Calculated properties

1. ScFeCl$_6$ (R3, no. 146), 2D sheet, 1 layer: rev-vdW-DF2 average nearest-neighbor distance 2.408 Å, vertical distance between the top and bottom atoms 2.797 Å, cell length a 6.197 Å
2. epsilon-Ag3Sn (Pmmn), (100) surface, 11.9 Å film: PBEsol average nearest-neighbor distance 2.916 Å, slab thickness d between the centres of the outermost atoms 9.825 Å, shortest interatomic distance 2.896 Å
3. Fe$_4$Co(10$\bar{1}$1) (R$\bar{3}$m, no. 166), 6.2 Å film: PBEsol (remark: doubtful) average nearest-neighbor distance 2.308 Å, slab thickness d between the centres of the outermost atoms 5.440 Å, shortest interatomic distance 2.261 Å
4. θ-Al$_2$O$_3$(100) (C2/m, no. 12), 17.2 Å film: PBEsol average nearest-neighbor distance 1.791 Å, slab thickness d between the centres of the outermost atoms 15.35 Å, shortest interatomic distance 1.752 Å
5. Hf$_5$ZrN$_6$(100) (C2/m, no. 12), 6.8 Å film: r2SCAN average nearest-neighbor distance 2.198 Å, slab thickness d between the centres of the outermost atoms 4.803 Å, shortest interatomic distance 2.125 Å
6. ordered Mg$_{0.5}$Zn$_{0.5}$O(100) (Ama2, no. 40), 11.5 Å film: PBE average nearest-neighbor distance 1.941 Å, slab thickness d between the centres of the outermost atoms 9.920 Å, shortest interatomic distance 1.899 Å
7. IrPtGe2 (Pmn21), (100) surface, 3.7 Å film: r2SCAN average nearest-neighbor distance 2.466 Å, slab thickness d between the centres of the outermost atoms 2.629 Å, shortest interatomic distance 2.466 Å
8. In$_3$AlGa$_2$S$_3$Se$_3$ (Cm, no. 8), 2D sheet, 3 layers: PBE+D3(BJ) average nearest-neighbor distance 2.490 Å, vertical distance between the top and bottom atoms 21.11 Å, average spacing between neighboring layers 8.038 Å
9. rock-salt CsCl(110) (Fm$\bar{3}$m, no. 225), 9.8 Å film: PBEsol average nearest-neighbor distance 3.328 Å, slab thickness d between the centres of the outermost atoms 7.179 Å, shortest interatomic distance 3.322 Å
10. PdNiGeSi(001) (P2$_1$, no. 4), 5.6 Å film: r2SCAN average nearest-neighbor distance 2.356 Å, slab thickness d between the centres of the outermost atoms 4.102 Å, shortest interatomic distance 2.327 Å
11. BaAgAs(11$\bar{2}$0) (P6$_3$/mmc, no. 194), 9.1 Å film: r2SCAN average nearest-neighbor distance 2.800 Å, slab thickness d between the centres of the outermost atoms 6.881 Å, shortest interatomic distance 2.527 Å
12. ordered CdSe$_{0.25}$Te$_{0.75}$(11$\bar{2}$0) (R3m, no. 160), 6.9 Å film: PBE average nearest-neighbor distance 2.754 Å, slab thickness d between the centres of the outermost atoms 5.109 Å, shortest interatomic distance 2.620 Å